glassy InGaZnO₄, Zn atom (with a share of the trapped electrons; neighbours O at 1.94, 1.96 and 2.09 Å; nearest metal In at 2.66 Å; 1.96 Å from the defect) at an O vacancy (charge 0; the missing O was bonded to 1 In, 2 Ga and 1 Zn; nearest metals In at 1.6 Å, Zn at 2.0 Å, Ga at 2.3 Å, Ga at 2.5 Å and Ga at 2.8 Å) by LAK ΔSCF on r²SCAN geometries (remark: not checked against measurements; a learned potential made the glass) => E_B(Zn 2p) − ⟨E_B(Zn 2p, defect-free film)⟩ -0.32 eV